First-principles data

crystal; system; functional; remark; (-1/-2) charge transition level above the VBM of 4H-SiC [eV]
C interstitial defect in the vicinity of the nitrided SiO2/4H-SiC{0001} polar-face interface; 1.8 Å into the amorphous SiO2 from interface 1, the Si face, (0001), of 4H-SiC against nitrided SiO2, bonded to 1 C + 1 H at charge +2, bonded to 1 C + 2 Si at charge -2; r2SCAN; "one site in one model; one charge is only metastable; not converged with the cell's size; the same calculation in HSE06 missed its lab check"; 2.94